First-principles data

compound	space group	method	result
HfPtSb	Pnma	DFT-r2SCAN	minimum platinum–antimony bond distance d_min 2.73 Å; minimum hafnium–platinum bond distance d_min 2.74 Å
Cu2RhTe4	No. 74	DFT-r2SCAN	minimum copper–tellurium bond distance d_min 2.54 Å; minimum rhodium–tellurium bond distance d_min 2.64 Å
TlCeO(PO4)	No. 15	DFT-r2SCAN	minimum phosphorus–oxygen bond distance d_min 1.54 Å; minimum cerium–oxygen bond distance d_min 2.10 Å; minimum thallium–oxygen bond distance d_min 2.61 Å
Cs4Bi2CuCl12	C2/m	r²SCAN+rVV10	minimum copper–chlorine bond distance d_min 2.31 Å; minimum bismuth–chlorine bond distance d_min 2.55 Å; minimum cesium–chlorine bond distance d_min 3.64 Å
Sc5Ni2Te2	No. 62	DFT-r2SCAN	minimum scandium–nickel bond distance d_min 2.58 Å; minimum scandium–tellurium bond distance d_min 2.91 Å
Al(NH3)2F3	No. 12	r²SCAN+rVV10	minimum nitrogen–hydrogen bond distance d_min 1.02 Å; minimum aluminum–fluorine bond distance d_min 1.77 Å
CmVO3	No. 62	r²SCAN+U	minimum vanadium–oxygen bond distance d_min 1.99 Å; Cm–O nearest-neighbor distance 2.33 Å
Pd2SnTe3	No. 164	r²SCAN+rVV10	minimum palladium–tellurium bond distance d_min 2.67 Å; minimum palladium–tin bond distance d_min 2.79 Å
LaAu8Al4	I4/mmm	DFT-r2SCAN	minimum gold–aluminum bond distance d_min 2.70 Å; minimum lanthanum–gold bond distance d_min 3.06 Å
Th3Bi2N2	No. 12	r²SCAN+rVV10	minimum thorium–nitrogen bond distance d_min 2.33 Å; minimum thorium–bismuth bond distance d_min 3.20 Å
Fe3Ni12Ga	No. 123	DFT-r2SCAN	minimum iron–nickel bond distance d_min 2.46 Å; d_NN(Ni–Ni) 2.47 Å; minimum nickel–gallium bond distance d_min 2.49 Å
Ta4FeAs	P4/mcc	DFT-r2SCAN	minimum tantalum–iron bond distance d_min 2.55 Å; d_NN(As–As) 2.58 Å
AcRhPuO6	P312	DFT-r2SCAN	minimum rhodium–oxygen bond distance d_min 2.03 Å; minimum plutonium–oxygen bond distance d_min 2.09 Å; minimum actinium–oxygen bond distance d_min 2.51 Å
Cu6AlGe	No. 25	DFT-r2SCAN	minimum copper–aluminum bond distance d_min 2.56 Å; d_NN(Cu–Cu) 2.56 Å; minimum copper–germanium bond distance d_min 2.57 Å
C11H13N2O5PZn	No. 4	r²SCAN+rVV10	minimum phosphorus–oxygen bond distance d_min 1.52 Å; minimum zinc–oxygen bond distance d_min 1.93 Å
Th2ScB6C3	P6/mmm	DFT-r2SCAN	minimum boron–carbon bond distance d_min 1.51 Å; minimum scandium–boron bond distance d_min 2.54 Å; minimum thorium–carbon bond distance d_min 2.62 Å
SrLaAg2	No. 38	DFT-r2SCAN	d_NN(Ag–Ag) 3.02 Å; minimum lanthanum–silver bond distance d_min 3.19 Å; minimum strontium–silver bond distance d_min 3.27 Å
Ti3Ru2Rh	No. 123	DFT-r2SCAN	minimum titanium–ruthenium bond distance d_min 2.64 Å; minimum titanium–rhodium bond distance d_min 2.68 Å
MgRh4Zn8	I4/mmm	DFT-r2SCAN	minimum rhodium–zinc bond distance d_min 2.53 Å; minimum magnesium–zinc bond distance d_min 2.66 Å
C5H7N2O3PZn	No. 14	r²SCAN+rVV10	minimum nitrogen–hydrogen bond distance d_min 1.01 Å; minimum carbon–hydrogen bond distance d_min 1.08 Å; minimum carbon–nitrogen bond distance d_min 1.34 Å; minimum phosphorus–hydrogen bond distance d_min 1.41 Å; minimum phosphorus–oxygen bond distance d_min 1.52 Å; minimum zinc–oxygen bond distance d_min 1.93 Å
Ni5Pd	Pmmn	DFT-r2SCAN	d_NN(Ni–Ni) 2.44 Å; minimum nickel–palladium bond distance d_min 2.53 Å
Mn(OH)Br	No. 12	r²SCAN+U+rVV10	minimum oxygen–hydrogen bond distance d_min 0.97 Å; minimum manganese–oxygen bond distance d_min 2.14 Å; minimum manganese–bromine bond distance d_min 2.69 Å
C8H20N2O4	No. 2	r²SCAN+rVV10	minimum hydrogen–oxygen bond distance d_min 0.97 Å; minimum hydrogen–nitrogen bond distance d_min 1.03 Å; minimum carbon–hydrogen bond distance d_min 1.09 Å; minimum carbon–oxygen bond distance d_min 1.24 Å
Sr2VS4	P21/m	r²SCAN+rVV10	minimum vanadium–sulfur bond distance d_min 2.19 Å; minimum strontium–sulfur bond distance d_min 2.99 Å